First-principles data

* amorphous phase of In-Ga-Zn-O with 3:1:1 cation stoichiometry, In atom (bonded to 5 O; 3.31 Å from the defect) at interstitial H (charge -1; as H on metal; nearest metals In at 1.8 Å, In at 1.9 Å, In at 3.1 Å, In at 3.3 Å and Ga at 3.4 Å): HSE06 on r2SCAN geometries (remark: such values missed their lab check, which had only other elements; a learned potential made the glass; usually not the lowest form at this charge) nuclear quadrupole interaction constant C_Q(¹¹⁵In) 243 MHz
* amorphous LaAlO3, one N2 molecule: rev-vdW-DF2 on r2SCAN+rVV10 geometries (remark: not checked against measurements; a learned potential made the glass; in some cells a lower path may be missing, or the gas only turns or shifts at the saddle, or one of the path's saddles is unconfirmed, so the barrier may be too low, or what the saddle joins is unconfirmed, or the barrier is only a lower bound for its path, or counted from a lower form of the glass, or the top is approximate, as no saddle converged) median migration energy E<sub>m</sub> of 5 model cells (deepest site to the peak of the lowest-barrier path across the glass) 2.12 eV
* gas-phase adduct of Al(C<sub>2</sub>H<sub>5</sub>)<sub>3</sub> with CH<sub>3</sub>SH preceding protonolysis to Al(C<sub>2</sub>H<sub>5</sub>)<sub>2</sub>(CH<sub>3</sub>S) and C<sub>2</sub>H<sub>6</sub>, 2S+1 = 1: ωB97X-D3(BJ) r_H–C (bond formed during the reaction) 3.23 Å, H-C Mayer bond order (bond formed by the reaction) 0.00
* hafnon (hafnium silicate), Cu at the Hf position, total magnetic moment 3 μB for q = 0 and 2 μB for q = -1: HSE (remark: the same atoms are lower as another defect; the spin is unsure; such barriers missed their lab check, and real ones can be far lower) activation barrier for capture of a hole at charge -1, Marcus model 0.00 eV